When the (001) surface of Ta2NbGe6 (C222) (20.4 Å film) is calculated with PBE, the work function Φ is 4.37 eV.

We ran AM05 on rock-salt tin selenide (Fm-3m, cubic) and found that its frequency of the highest optical mode at Γ in the computed cell is 85.68 cm⁻¹.